{"compound": "silyl-transfer reaction Ti(CH₃)Cl₃ + Si₂H₆ → Ti(SiH₃)Cl₃ + SiH₃CH₃ in the gas phase", "method": "PW6B95-D3(BJ)//ωB97X-D3(BJ)", "remark": "not checked against measurements", "reaction enthalpy at 298 K [kJ/mol]": 1.6}
{"compound": "gas-phase reaction Nb(CH3)3Cl2 → Nb(CH3)Cl2 + C2H6", "method": "RPBE//PBE0-D3(BJ)", "remark": "not checked against measurements", "reaction enthalpy at 298 K [kJ/mol]": 63.8}
{"compound": "gas-phase reaction W(NEtMe)6 → W(NHMe)(NEtMe)5 + C2H4", "method": "r2SCAN-D4//PBE0-D3(BJ)", "remark": "not checked against measurements", "reaction enthalpy at 298 K [kJ/mol]": 68.0}
{"compound": "gas-phase reaction ZrCp2Me2 + HF → ZrCpMe2F + CpH", "method": "PBE0-D3(BJ)", "remark": "not checked against measurements", "reaction enthalpy at 298 K [kJ/mol]": -8.1, "reaction entropy at 298 K and 1 bar [J/(mol K)]": 61}